Computed values

hybrid DFT (HSE06) predicts that BiMg2S (R-3m) has a calculated band gap Eg of 0.00 eV.